DFT results

When Ni2PCl (P-4m2, #115) is calculated with PET-OMat-S (machine-learned potential), the C44 is 17.82 GPa, the ν_VRH is 0.367, the longitudinal wave speed cL in a polycrystal is 4.726 km s⁻¹, the vt (polycrystal) is 2.167 km s⁻¹ and the θD from elastic constants is 290.4 K.
We ran PBEsol on elpasolite cesium sodium scandium chloride and found that its calculated E_gap is 3.95 eV.